We ran r2SCAN on C occupying an interstitial site at the coincidence boundary between Al₃Sc(111) and N-terminated TiN(111) (solute coverage 1 atom per 0.87 nm², 1:4 coincidence cell, 0° rotation, TiN strained -3.4% and -3.4%) (remark: this method missed its lab check; an idealized interface, with no sites tried inside the TiN; the conductor would break within itself first) and found that its solute-induced change in the work of separation per solute atom in the Rice-Wang model, solute on the TiN side after fracture (negative = embrittling) is -0.76 eV and its shift in the work of separation per unit interface area due to segregation, for cleavage leaving the solute on TiN is -0.14 J/m^2.
We ran PBEsol on B at the Σ9 (221)[1-10] symmetric tilt grain boundary in bcc W (one solute atom per 0.90 nm²) (remark: only its sign in r2SCAN was checked against measurements) and found that its solute-induced change in the work of separation per solute atom in the Rice-Wang model, lowest-energy site on either fracture surface (negative = embrittling) is 0.82 eV.
When the RuAl(110)/O-terminated α-quartz SiO₂(0001) coincidence interface with Cu substituted on Ru sites (solute coverage 1 atom per 1.26 nm², 10:6 coincidence cell, 0° rotation, SiO₂ strained 1.1% and -1%) is calculated with r2SCAN (remark: this method missed its lab check; an idealized interface, with no sites tried inside the SiO2; the partner has distorted; may not be fully relaxed; the host has moments that may be an artifact; the interface was relaxed in a higher electronic state; the conductor would break within itself first; the fracture surfaces are metastable; the bare oxygen-rich face may have a lower form), the solute-induced change in the work of separation per solute atom in the Rice-Wang model, solute on the RuAl side after fracture (negative = embrittling) is 0.89 eV and the shift in the work of separation per unit interface area due to segregation, for cleavage leaving the solute on RuAl is 0.11 J/m^2.
We ran PBEsol on Sn at the Σ9 (114)[1-10] symmetric tilt grain boundary in fcc Rh (one solute atom per 1.23 nm²) (remark: only its sign in r2SCAN was checked against measurements; the fracture surfaces are metastable) and found that its free-surface minus interface segregation energy per solute atom (Rice-Wang, negative = embrittling), with the solute at its as-cleaved surface site is -0.29 eV.
We ran PBEsol on Sn segregated to the coincidence interface between Ru(0001) and Ta-terminated TaN(0001) in the WC structure (solute coverage 1 atom per 1.01 nm², 16:13 coincidence cell, 13.9° rotation, TaN strained 2.2% and 2.2%) (remark: the same calculation in r2SCAN missed its lab check; an idealized interface, with no sites tried inside the TaN; the conductor would break within itself first) and found that its solute-induced change in the work of separation per solute atom in the Rice-Wang model, solute on the TaN side after fracture (negative = embrittling) is -1.39 eV.
When interstitial O at the coincidence interface of C54 TiSi2(001) with N-terminated TiN(111) (one solute atom per 1.38 nm², matched at 7:19 surface cells, rotated by 4.2°, TiN strained by -3.1% and -3.6%, with a the shortest axis and c the longest) is calculated with r2SCAN (remark: this method missed its lab check; an idealized interface, with no sites tried inside the TiN; may depend strongly on the coverage; the fracture surfaces are metastable; the host has moments that may be an artifact; the conductor would break within itself first), the solute-induced change in the work of separation per solute atom in the Rice-Wang model, solute on the TiN side after fracture (negative = embrittling) is 3.35 eV and the shift in the work of separation per unit interface area due to segregation, for cleavage leaving the solute on TiN is 0.39 J/m^2.
We ran PBEsol on Mg at the Ru/TiN coincidence phase boundary, (0001) plane of Ru against the N-terminated (111) plane of TiN (solute coverage 1 atom per 1.01 nm², 16:13 coincidence cell, 13.9° rotation, TiN strained 0.3% and 0.3%) (remark: the same calculation in r2SCAN missed its lab check; an idealized interface, with no sites tried inside the TiN) and found that its Δ(2γ_int) per solute atom in the Rice-Wang model, solute on the Ru fracture surface (negative = embrittling) is 0.39 eV.
We ran r2SCAN on the NiAl(110)/O-terminated α-quartz SiO₂(0001) coincidence interface with W substituted on Al sites (solute coverage 1 atom per 1.74 nm², 15:8 coincidence cell, 30° rotation, SiO₂ strained 2.9% and 0.8%) (remark: this method missed its lab check; an idealized interface, with no sites tried inside the SiO2; the partner has distorted; the conductor would break within itself first; the fracture surfaces are metastable; the bare oxygen-rich face may have a lower form) and found that its solute-induced change in the work of separation per solute atom in the Rice-Wang model, solute on the NiAl side after fracture (negative = embrittling) is 0.16 eV and its shift in the work of separation per unit interface area due to segregation, for cleavage leaving the solute on NiAl is 0.01 J/m^2.
When Ag substituting for Co at the coincidence interface of Si-terminated CoSi2(111) with Ta-terminated WC-type TaN(0001) (one solute atom per 0.86 nm², matched at 7:12 surface cells, rotated by 10.9°, TaN strained by -2.2% and -2.2%) is calculated with RPBE (remark: the same calculation in r2SCAN missed its lab check; an idealized interface, with no sites tried inside the TaN; the conductor would break within itself first), the solute-induced change in the work of separation per solute atom in the Rice-Wang model, solute on the TaN side after fracture (negative = embrittling) is -1.12 eV.
When Cr at the Mo/TiN coincidence phase boundary, (110) plane of Mo against the Ti-terminated (111) plane of TiN (solute coverage 1 atom per 0.98 nm², 14:13 coincidence cell, 0.8° rotation, TiN strained 0.2% and -2.7%) is calculated with r2SCAN (remark: this method missed its lab check; an idealized interface, with no sites tried inside the TiN), the Δ(2γ_int) per solute atom in the Rice-Wang model, solute on the Mo fracture surface (negative = embrittling) is -0.32 eV and the work of separation with solute minus that without, per area (solute on the Mo side of the fracture) is -0.05 J/m^2.
We ran RPBE on interfacial Hf in the Rh(111)/Ti-TiN(111) coincidence interface (Ti-terminated TiN) (solute coverage 1 atom per 1.00 nm², 16:13 coincidence cell, 13.9° rotation, TiN strained -0.4% and -0.4%) (remark: the same calculation in r2SCAN missed its lab check; an idealized interface, with no sites tried inside the TiN; the conductor would break within itself first) and found that its Δ(2γ_int) per solute atom in the Rice-Wang model, solute on the Rh fracture surface (negative = embrittling) is -0.27 eV.
We ran RPBE on carbon incorporated interstitially at the coincidence phase boundary between (111)-oriented CoSi₂ and (111)-oriented cubic (3C) SiC with each terminated by Si (solute coverage 1 atom per 1.10 nm², 9:13 coincidence cell, 13.9° rotation, SiC strained 1.5% and 1.5%) (remark: the same calculation in r2SCAN missed its lab check; an idealized interface, with no sites tried inside the SiC; it's nearly two separate defects in one place; on the faces it's nearly two separate defects) and found that its solute-induced change in the work of separation per solute atom in the Rice-Wang model, solute on the CoSi₂ side after fracture (negative = embrittling) is 0.77 eV.
When Bi at the coincidence interface of Mo(110) with Ru(0001) (one solute atom per 1.05 nm², matched at 15:16 surface cells, rotated by 24.7°, Ru strained by 3% and 0.9%) is calculated with r2SCAN (remark: this method missed its lab check; an idealized interface, with no sites tried inside the Ru), the Δ(2γ_int) per solute atom in the Rice-Wang model, solute on the Mo fracture surface (negative = embrittling) is -3.33 eV and the work of separation with solute minus that without, per area (solute on the Mo side of the fracture) is -0.51 J/m^2.
When Se segregated at the Σ5 (210)[001] symmetric tilt grain boundary in bcc Mo (solute coverage of one atom per 0.89 nm²) is calculated with PBEsol (remark: only its sign in r2SCAN was checked against measurements), the free-surface minus interface segregation energy per solute atom (Rice-Wang, negative = embrittling), with the solute at its as-cleaved surface site is -2.43 eV.
We ran PBEsol on Cl_Co at the CSL interface between B20-type CoSi(001) and bcc Ta(110) (A = 1.15 nm² per solute, coincidence lattice of 6:15 surface meshes, azimuthal rotation 1°, Ta strained by 2.7% and -3.2%) (remark: the same calculation in r2SCAN missed its lab check; an idealized interface, with no sites tried inside the Ta; the interface was relaxed in a higher electronic state; the conductor would break within itself first) and found that its solute-induced change in the work of separation per solute atom in the Rice-Wang model, solute on the CoSi side after fracture (negative = embrittling) is -3.14 eV.
We ran PBEsol on interfacial B in the Cu(111)/Ti-TiN(111) coincidence interface (Ti-terminated TiN) (solute coverage 1 atom per 0.66 nm², 4:3 coincidence cell, 30° rotation, TiN strained -2.4% and -2.4%) (remark: the same calculation in r2SCAN missed its lab check; an idealized interface, with no sites tried inside the TiN; the conductor would break within itself first) and found that its solute-induced change in the work of separation per solute atom in the Rice-Wang model, solute on the TiN side after fracture (negative = embrittling) is 0.49 eV.